At the PBEsol level, Si: silicon with 1 C, 1 F and 1 H added, and 2 Si removed, structure 7af615 shows an energy difference ΔE with respect to the starting configuration of -1.69 eV.